When orthorhombic LiSbSr (space group Pnma) is calculated with DFT-HSE06, the calculated band gap is 1.18 eV.
We ran DFT-r2SCAN on monoclinic B2CdIr5MgNi (space group P2/m) (remark: the magnetic order is undecided) and found that its largest atomic moment is 0.86 μB, its magnetisation is 0.09 T, its size of the spin polarisation at Fermi level is 10 % and its lead of parallel spins over the best other order is -1 meV per magnetic atom.
When rhombohedral ordered NiSe0.5S0.5 (space group R3m) is calculated with DFT-r2SCAN, the magnetic moment is 0.01 μB/atom.
When BaZn2(AsO4)2 (space group R-3) is calculated with DFT-PBEsol, the shear modulus is 36 GPa and the Young's modulus is 92 GPa.
We ran DFT-r2SCAN on SrInGe4N7 (space group P63mc) and found that its density is 5.90 g/cm³, its energy above competing phases is -31 meV/atom and its cohesive energy is 4.43 eV/atom.
We ran DFT-r2SCAN on monoclinic ordered Rb4.5Na0.5CuO3 (space group C2/m) and found that its density is 3.93 g/cm³, its energy above competing phases is 42 meV/atom and its cohesive energy is 2.91 eV/atom.
When tetragonal ordered Na0.5Li0.5F (space group P4/mmm) is calculated with DFT-r2SCAN, the shear modulus is 43 GPa and the Young's modulus is 104 GPa.
We ran r2SCAN+rVV10 on KPb5GaO12 (space group C2/m) and found that its shear modulus is 32 GPa and its Young's modulus is 83 GPa.
When a (0001)-oriented surface of trigonal Nb3Ta4Te14 (space group P3) is calculated with r2SCAN+rVV10, the surface energy is 0.18 J/m2.
We ran r2SCAN+U on inverse spinel NFO (space group P4122) and found that its bulk modulus is 198 GPa. Experiment gives NiFe2O4 (spinel, Fd-3m) a bulk modulus of 182 GPa.
We ran DFT-r2SCAN on trigonal BiCe8O24Th3 (space group P-3m1) (remark: the magnetic order is undecided) and found that its largest atomic moment is 0.13 μB and its magnetisation is 0.02 T.
When tetragonal lithium tellurate (Li2TeO4) (space group P4122) is calculated with DD-r2SCANH with spin-orbit coupling, the calculated band gap is 6.18 eV.